HSE06 predicts that Be1 Cd2 Hg1 S4 in R3m has a theoretical minimum vertical band gap of 1.746 eV, a hole effective mass (harmonic mean over directions) of 0.424 m_0, a modulus of rigidity (Hill average) of 16.68 GPa, a VRH Young's modulus of 45.99 GPa, a C$_{11}$ of 76.06 GPa and a C$_{12}$ of 52.13 GPa.

LDA predicts that Ca3ZnO4 in Cmmm (-0.8% uniaxial strain along [001]) has an energy relative to the unstrained structure of 0.405 meV atom⁻¹ and a uniaxial stress (+ tensile, − compressive) of -1.321 GPa.

HISS gives Ir1 N2 Rh1 Sr2 in Pmmm (remark: without LO-TO splitting) a highest Γ-point phonon frequency of 869 cm^-1.

HSEsol gives Cu3ScAl2O6 in C2/m (remark: doubtful: it includes the strain energy of another functional's geometry) a mixing enthalpy with respect to R$\bar{3}$m CuAlO$_{2}$ and R$\bar{3}$m CuScO$_{2}$ of 35.01 meV atom⁻¹.